Calculated properties

1. monoclinic wolframite-type CuWO4 in P2/c, (010) surface, 5.5 Å film: HSEsol (remark: not the ground state) net magnetic moment μ 0.2 Bohr magnetons per atom